First-principles data

crystal & case & method & remark & result \\
\hline
the reaction AlCl* → Al* + Cl* on Rh(211) & - & harmonic transition-state theory on rev-vdW-DF2 & this method missed its lab check on barriers & log₁₀ of the forward rate constant k$_{f}$ (s⁻¹) at 200 °C 7.9; log₁₀ of the forward rate constant k$_{f}$ (s⁻¹) at 300 °C 8.6; log₁₀ of the forward rate constant k$_{f}$ (s⁻¹) at 400 °C 9.2; log10 of the reverse rate constant in s⁻¹ at 300 °C, per site at unit coverages 8.5; base-10 logarithm of the reactive sticking coefficient at 300 °C 0.0 \\
bond scission of adsorbed CH$_{2}$CNHCH$_{2}$ that gives CH$_{2}$CNHCH* and H* on cobalt (0001) & - & harmonic transition-state theory on optB88-vdW//rev-vdW-DF2 & the same calculation in rev-vdW-DF2 missed its lab check on barriers & log₁₀ of the forward rate constant k$_{f}$ (s⁻¹) at 200 °C 9.4; log₁₀ of the forward rate constant k$_{f}$ (s⁻¹) at 300 °C 10.1; log₁₀ of the forward rate constant k$_{f}$ (s⁻¹) at 400 °C 10.6; log10 of the reverse rate constant in s⁻¹ at 300 °C, per site at unit coverages 8.6 \\
TiSi(210) surface reaction C$_{2}$H$_{5}$* → CH$_{3}$CH* + H* (Si-terminated slab, cell edges b < c < a) & - & harmonic transition-state theory on optB88-vdW//rev-vdW-DF2 & the same calculation in rev-vdW-DF2 missed its lab check on barriers; the barrier may be too low, as DFT didn't follow the whole path & log₁₀ of the forward rate constant k$_{f}$ (s⁻¹) at 200 °C 6.0; log₁₀ of the forward rate constant k$_{f}$ (s⁻¹) at 300 °C 7.1; log₁₀ of the forward rate constant k$_{f}$ (s⁻¹) at 400 °C 7.9; log10 of the reverse rate constant in s⁻¹ at 300 °C, per site at unit coverages 5.0 \\
the reaction Ir(MeCp)(cod)* → Ir(cyclo[CCH2CH2CHCHCH2CH2CH])(MeCp)* + H* on Ir(211) & cod: 1,5-cyclooctadiene & harmonic transition-state theory on rev-vdW-DF2 & this method missed its lab check on barriers & log₁₀ of the forward rate constant k$_{f}$ (s⁻¹) at 200 °C 10.7; log₁₀ of the forward rate constant k$_{f}$ (s⁻¹) at 300 °C 11.1; log₁₀ of the forward rate constant k$_{f}$ (s⁻¹) at 400 °C 11.4; log10 of the reverse rate constant in s⁻¹ at 300 °C, per site at unit coverages -3.1; base-10 logarithm of the reactive sticking coefficient at 300 °C 0.0 \\
surface step Ru(CH$_{3}$)Cl(CO)$_{3}$* + H* → RuCl(CO)$_{3}$* + CH$_{4}$* on the (0001) face of ruthenium & - & harmonic transition-state theory on RPBE//rev-vdW-DF2 & a much lower path may exist & log10 of the site-normalized forward rate constant in s⁻¹ at unit coverages, 200 °C 1.3; log10 of the site-normalized forward rate constant in s⁻¹ at unit coverages, 300 °C 3.4; log10 of the site-normalized forward rate constant in s⁻¹ at unit coverages, 400 °C 4.9; log10 of the reverse rate constant in s⁻¹ at 300 °C, per site at unit coverages -3.9 \\
loss of one Cl atom from adsorbed CoCl$_{2}$ to the Co/Si-terminated CoSi$_{2}$(110) surface, leaving CoCl* and Cl* & - & harmonic transition-state theory on optB88-vdW//rev-vdW-DF2 & the same calculation in rev-vdW-DF2 missed its lab check on barriers; it probably has a faster way to split & log₁₀ of the forward rate constant k$_{f}$ (s⁻¹) at 200 °C 10.0; log₁₀ of the forward rate constant k$_{f}$ (s⁻¹) at 300 °C 10.6; log₁₀ of the forward rate constant k$_{f}$ (s⁻¹) at 400 °C 11.1; log10 of the reverse rate constant in s⁻¹ at 300 °C, per site at unit coverages 4.0; base-10 logarithm of the reactive sticking coefficient at 300 °C 0.0 \\
reaction Al(C2H5)(dmap)* → Al(C2H5)* + dmap* on Al-terminated θ-CuAl2(001) & dmap: 1-dimethylamino-2-propoxide & harmonic transition-state theory on r²SCAN+rVV10//rev-vdW-DF2 & the same calculation in rev-vdW-DF2 missed its lab check on barriers; DFT didn't follow the whole path & log₁₀ of the forward rate constant k$_{f}$ (s⁻¹) at 200 °C 0.1; log₁₀ of the forward rate constant k$_{f}$ (s⁻¹) at 300 °C 2.3; log₁₀ of the forward rate constant k$_{f}$ (s⁻¹) at 400 °C 3.9; log10 of the reverse rate constant in s⁻¹ at 300 °C, per site at unit coverages 1.5 \\
bond scission of adsorbed WOI that gives WO* and I* on tungsten (110) & - & harmonic transition-state theory on optB88-vdW//rev-vdW-DF2 & the same calculation in rev-vdW-DF2 missed its lab check on barriers & log₁₀ of the forward rate constant k$_{f}$ (s⁻¹) at 200 °C 9.2; log₁₀ of the forward rate constant k$_{f}$ (s⁻¹) at 300 °C 9.8; log₁₀ of the forward rate constant k$_{f}$ (s⁻¹) at 400 °C 10.2; log10 of the reverse rate constant in s⁻¹ at 300 °C, per site at unit coverages 12.9 \\
MoO$_{2}$Cl$_{2}$* + SiCl$_{3}$* → MoO$_{2}$Cl* + SiCl$_{4}$* on Mo$_{3}$Si(110) (Si termination) & - & harmonic transition-state theory on r²SCAN+rVV10//rev-vdW-DF2 & the same calculation in rev-vdW-DF2 missed its lab check on barriers & log10 of the site-normalized forward rate constant in s⁻¹ at unit coverages, 200 °C -3.7; log10 of the site-normalized forward rate constant in s⁻¹ at unit coverages, 300 °C -0.8; log10 of the site-normalized forward rate constant in s⁻¹ at unit coverages, 400 °C 1.3; log10 of the reverse rate constant in s⁻¹ at 300 °C, per site at unit coverages 6.1 \\
the reaction Mo(C6H6)* → Mo(cyclo[CCHCHCHCHCH])* + H* on Mo(110) & - & harmonic transition-state theory on rev-vdW-DF2 & this method missed its lab check on barriers & log₁₀ of the forward rate constant k$_{f}$ (s⁻¹) at 200 °C 5.3; log₁₀ of the forward rate constant k$_{f}$ (s⁻¹) at 300 °C 6.7; log₁₀ of the forward rate constant k$_{f}$ (s⁻¹) at 400 °C 7.8; log10 of the reverse rate constant in s⁻¹ at 300 °C, per site at unit coverages 2.5 \\
reaction of adsorbed Ni(CH$_{2}$CHCH$_{2}$)$_{2}$ with adsorbed H to give adsorbed Ni(CH$_{2}$CHCH$_{2}$) and adsorbed CH$_{3}$CHCH$_{2}$ on Ni-terminated δ-Ni$_{2}$Si(100), indexed with b < a < c & - & harmonic transition-state theory on RPBE//rev-vdW-DF2 & the barrier may be far too high, as the path may not begin at the reactant's lowest pose & log10 of the site-normalized forward rate constant in s⁻¹ at unit coverages, 200 °C 5.8; log10 of the site-normalized forward rate constant in s⁻¹ at unit coverages, 300 °C 7.1; log10 of the site-normalized forward rate constant in s⁻¹ at unit coverages, 400 °C 8.0; log10 of the reverse rate constant in s⁻¹ at 300 °C, per site at unit coverages -1.4 \\
the reaction Al(CH3)F* → Al(CH3)* + F* on Al-terminated γ-TiAl(110) & - & harmonic transition-state theory on r²SCAN+rVV10//rev-vdW-DF2 & the same calculation in rev-vdW-DF2 missed its lab check on barriers; the slab's lower magnetic state isn't used & log₁₀ of the forward rate constant k$_{f}$ (s⁻¹) at 200 °C 7.5; log₁₀ of the forward rate constant k$_{f}$ (s⁻¹) at 300 °C 8.5; log₁₀ of the forward rate constant k$_{f}$ (s⁻¹) at 400 °C 9.2; log10 of the reverse rate constant in s⁻¹ at 300 °C, per site at unit coverages 11.2 \\